Computed values

## coordination polymer GaIn[Ir(CN)6]2
PBE-D3 results
stiffness under even strain: 38.1 GPa
binding of H2O: 31.8 kJ/mol
density: 2.55 g/cm³

## ZIF-type Zn MOF with linker position 2 occupied by Cl and both 4 and 5 by H
PBE-D4 results
stiffness under even strain: 8.42 GPa
static permittivity: 2.08
largest sphere that fits: 11.1 Å

## Zn ZIF with Br at position 2 and H at 4 and 5
The DFT code (rVV10) results
stiffness under even strain: 8.91 GPa
static permittivity: 2.18
largest sphere that fits: 10.6 Å

## Zn-ZIF (2-CH3, 4-H, 5-H)
PBE-D3 results
stiffness under even strain: 8.52 GPa
static permittivity: 2.08
density: 0.912 g/cm³

## LAU-framework SiGeO4 with 4 –NH– linkages
PBE-D3 results
stiffness under even strain: 25.7 GPa
refractive index: 1.500
static permittivity: 4.38

## CHA-type SiO2 with 6 CF2 bridges
PBE-D3 results
stiffness under even strain: 29.9 GPa
static permittivity: 3.22
density: 1.82 g/cm³

## LAU-type SiO2 containing 0 sulfur bridges
r2SCAN-D4 results
stiffness under even strain: 38.6 GPa
binding of H2O: 33.7 kJ/mol

## ZIF-type Zn MOF with linker position 2 occupied by F and both 4 and 5 by H
PBE-D3 results
stiffness under even strain: 6.93 GPa
density: 0.958 g/cm³

## coordination polymer GaY[Ir(CN)6]2
PBE-D3 results
stiffness under even strain: 25.4 GPa
binding of H2O: 50.0 kJ/mol
density: 2.49 g/cm³

## Mg-based ZIF bearing F at ring positions 2, 4 and 5
PBE-D3 results
stiffness under even strain: 3.92 GPa
static permittivity: 1.87
density: 1.03 g/cm³

## Be-ZIF (2-CN, 4-F, 5-F)
The DFT code (rVV10) results
stiffness under even strain: 13.6 GPa
refractive index: 1.447
static permittivity: 2.50

## TON-framework SiGeO4 containing 6 –CH2– bridges
The DFT code (rVV10) results
stiffness under even strain: 25.4 GPa
static permittivity: 4.57
density: 2.45 g/cm³

## CAN-structured SiGeO4 incorporating 12 μ-CF2 groups
The DFT code (rVV10) results
stiffness under even strain: 35.1 GPa
static permittivity: 4.00
density: 2.57 g/cm³

## GaIn[Ir(CN)6]2 under −0.8% strain
r2SCAN-D4 results
stiffness under even strain: 38.2 GPa
binding of H2O: 36.3 kJ/mol
largest sphere that fits: 3.77 Å

## Be ZIF with F at position 2 and N at 4 and 5
r2SCAN-D4 results
stiffness under even strain: 15.8 GPa
density: 0.971 g/cm³

## coordination polymer GaIn[Rh(CN)6]2
PBE-D3 results
stiffness under even strain: 36.9 GPa
binding of H2O: 31.3 kJ/mol
largest sphere that fits: 3.85 Å

## coordination polymer InY[Ir(CN)6]2
The DFT code (rVV10) results
stiffness under even strain: 31.4 GPa
binding of H2O: 44.5 kJ/mol
density: 2.31 g/cm³